Computed values

| compound | space group | case | functional | remark | result |
|---|---|---|---|---|---|
| ZrN (zirconium nitride) | Fm-3m | random substitution of nitrogen by fluorine, concentration 24% on the nitrogen sublattice, 12.0 per 100 sites overall | DFT-PBEsol | many defects may have changed form on relaxing | shortest distance from F to the nearest F 2.19 Å; shortest distance from F to the nearest N 2.37 Å; shortest distance from F to the nearest Zr 2.03 Å; shortest distance from N to the nearest N 3.04 Å; shortest distance from N to the nearest Zr 2.05 Å; shortest distance from Zr to the nearest Zr 2.84 Å |
| Ir (iridium) | Fm-3m | random substitution of iridium by fluorine, defect-to-lattice-site ratio 2.9:100 | DFT-PBEsol | many defects may have changed form on relaxing; not fully relaxed | shortest distance from F to the nearest F 2.17 Å; shortest distance from F to the nearest Ir 2.07 Å; shortest distance from Ir to the nearest Ir 2.58 Å |